Formula & Theory & Remark & Density of states within about 0.2 eV of the Fermi level [states/eV per atom] \\
\hline
cubic perovskite SrNbO₃ & GGA-PBE & doubtful & 0.237 \\